Calculations on the Li$_{\mathrm{Cu}}$ defect (site 1 of 2) in BaSr$_{3}$Cu$_{2}$O$_{6}$ (space group C2, #5) (dopant: Li, 25%) with r2SCAN yield a density of states N(E) averaged over approximately E$_{F}$ ± 0.4 eV of 0.129 states/eV per atom. With PBEsol, we obtain for the ScGaAlN$_{3}$(010) surface (space group Imm2, #44) (4.3 Å slab) a mean nearest-neighbour distance of 2.067 angstrom, a separation of the film's two opposite outermost atomic planes of 2.308 angstrom and a minimum interatomic distance of 2.026 angstrom. With r2SCAN, we obtain for the Cd$_{\mathrm{Hg}}$ defect in CaHgBi (space group F$\bar{4}$3m, #216) (substitution level 1/8) a density of states N(E) averaged over approximately E$_{F}$ ± 0.4 eV of 0.511 states/eV per atom. With LDA, we obtain for AlGaAs2 (space group P4/mmm) an average volume per atom of 18.1 Å^3/atom. With PBE, we obtain for FeTeS (space group P2$_{1}$/c, #14) a lowest zone-center optical phonon frequency (negative if imaginary) of 37.87 cm^-1. Calculations on an atomically thin sheet of Bi$_{2}$S$_{3}$ (bismuth trisulfide) (space group R$\bar{3}$m, #166) (2L) with r²SCAN+rVV10 yield an electron affinity (EA) of 5.29 eV. With rev-vdW-DF2, we obtain for a sheet of ZrSn2S3Se3 (space group Cm) (1 layer) (remark: doubtful) an electron affinity (EA) of 5.70 eV. Calculations on the chalcopyrite copper indium sulfide(110) surface (space group I$\bar{4}$2d, #122) (5.8 Å slab) with r2SCAN yield an IP of 5.33 eV. Measurements on CuInS2 (I-42d) find an ionisation energy of 5.05 eV.